## In1 Ni3 Ru1 Si7 (Amm2, No. 38), middle pair
PET-MAD-S 1.6 (machine-learned potential) results
pair binding energy (negative = bound): -0.033 eV

## Mg4Pd2Sn5 (P2/m), Ga substituting for Sn (site 2 of 3), 1 in 15
MS2 results
D(E) averaged from about 0.4 eV below to about 0.4 eV above EF: 0.375 states/eV per atom

## Al6 Cu1 Ni1 Ti4 (P-3m1, No. 164)
SevenNet-0 (machine-learned potential) results
cell volume per atom: 15.1 A^3/atom

## barium hexaboride (Pm-3m, No. 221), (311) surface, 5.1 Å film
GGA-PBEsol results
electron work function: 3.19 eV
observed: BaB6 (Pm-3m): work function = 3.5 eV (thermionic emission)

## Ge1 Se1 Sn1 Te1 (R3m, No. 160), (010) surface, 4.2 Å film
AM05 results
ionization potential (IP): 4.59 eV

## Al2 Ga3 In3 N8 (Pm, No. 6), neutral N vacancy (site 8 of 8), 32-atom cell
r2SCAN+D3(BJ)-ATM results
remark: doubtful
total magnetization of the cell: 0.250 μ_B
max. atomic spin moment ms: 0.019 μ_B

## HfO2 (P42/nmc), W substituting for Hf, 6.25% W
r²SCAN results
total magnetization of the cell: 2 μ_B
max. atomic spin moment ms: 1.118 μ_B

## pyrite-type ruthenium dioxide
WC results
D(E) averaged from about 0.4 eV below to about 0.4 eV above EF: 0.545 states/eV per atom

## lanthanum lutetium oxide (R-3, No. 148)
HSE results
computed Eg: 5.46 eV
observed: LaLuO3 (perovskite, Pnma): optical gap = 5.6 eV

## Bi1 Ca1 O6 Sb1 (P312, No. 149)
HSE results
cell volume per atom: 14.1 A^3/atom

## Hf4FeCu3 (Pmmm), Cd substituting for Cu (next to 4 Cu, 2 Fe and 8 Hf), 1 in 12
GGA-PBEsol results
D(E) averaged from about 0.4 eV below to about 0.4 eV above EF: 0.792 states/eV per atom

## Nb1 P1 V1 (P31m, No. 157)
r²SCAN results
D(E) averaged from about 0.4 eV below to about 0.4 eV above EF: 0.606 states/eV per atom

## YSi2 (P6/mmm), Ir substituting for Si, 6.25% Ir
HSE results
D(E) averaged from about 0.4 eV below to about 0.4 eV above EF: 0.348 states/eV per atom

## Ge2 Sn1 Te3 (Cm, No. 8), Ga dopant on a Ge site (site 4 of 4), 1 in 12
HSE results
computed largest Eg near the Fermi energy: 0.553 eV
computed E_LUMO − E_HOMO: 0.000 eV

## Ba1 Pt1 Si3 (I4mm, No. 107), Au dopant on a Pt site, 1 in 5
HSE results
remark: doubtful: it includes the strain energy of another functional's geometry
substitutional energy: 1.45 eV

## Mg4Sc3Ag (P4/mmm), (110) surface, 7.4 Å film
LDA results
remark: doubtful: it includes the strain energy of another functional's geometry
surface energy: 1.26 J m-2

## Al1 Ni2 V1 (Fm-3m, No. 225), (110) surface, 8.1 Å film
mBEEF results
D(E) averaged from about 0.2 eV below to about 0.2 eV above EF: 0.937 states/eV per atom

## Nb13 Pd3 (Amm2, No. 38), Hf dopant on a Nb site (site 5 of 7), 1 in 26
TM results
remark: doubtful: it includes the strain energy of another functional's geometry
substitutional energy: -0.07 eV

## Sb1 Sn1 Te3 (P21/m, No. 11)
rVV10 results
cell volume per atom: 34.0 A^3/atom

## Al1 Au1 Ti1 (F-43m, No. 216)
GGA-PBEsol results
cell volume per atom: 18.4 A^3/atom

## Ge3 Y5 (P63/mcm, No. 193), Zr dopant on an Y site (8-fold site), 1 in 20
r2SCAN+SOC results
D(E) averaged from about 0.4 eV below to about 0.4 eV above EF: 0.574 states/eV per atom

## In5 Mg1 Ni6 (C2/m, No. 12), (100) surface, 19.6 Å film
LDA results
electron work function: 4.79 eV

## ScRu2Bi, (110) film, about 9 Å thick, with Os for the outermost Ru
WC results
D(E) averaged from about 0.2 eV below to about 0.2 eV above EF: 0.823 states/eV per atom

## Al5 La1 Ni2 (Immm, No. 71), Mn dopant on a Ni site, 1 in 8
HSE results
D(E) averaged from about 0.4 eV below to about 0.4 eV above EF: 0.285 states/eV per atom
spin polarization near the Fermi level: -4.81 %
total magnetization of the cell: 3.248 μ_B
max. atomic spin moment ms: 3.709 μ_B

## Ba2 O3 S1 Sr2 (I4/mmm, No. 139)
SG4 results
cell volume per atom: 22.2 A^3/atom

## Ba3SiI2 (Fddd), (010) surface, 6.9 Å film
GGA-PBEsol results
conduction band minimum below the vacuum level: 2.23 eV

## CdHg4As2I4 (P21), neutral Hg-on-Cd antisite, 44-atom cell, from the pure elements
PET-MAD-S 1.6+D3(BJ) (machine-learned potential) results
ΔEf: 1.01 eV

## ordered Mg0.2Cd0.8S (R3m, No. 160)
GGA-PBEsol results
me*: 0.14 mₑ

## hcp Co (P63/mmc), Zr substituting for Co, 1 in 36
r²SCAN results
cell length a: 2.492 Å
cell length c: 4.064 Å
mean dopant-site bond length (CN = 12): 2.604 Å
lattice volume change on a per-atom basis: 3.337 %

## Cu1 Ir1 S2 (C2/m, No. 12), (100) surface, 11.7 Å film
SCAN+rVV10 results
conduction band minimum below the vacuum level: 3.51 eV

## Ag3 In3 Zn1 (P63/mmc, No. 194), (0001) surface, 8.9 Å film
HISS results
remark: doubtful
D(E) averaged from about 0.2 eV below to about 0.2 eV above EF: 0.292 states/eV per atom

## Mg3 Rh2 Zn4 (C2/m, No. 12), (100) surface, 8.3 Å film
optB88-vdW results
electron work function: 3.47 eV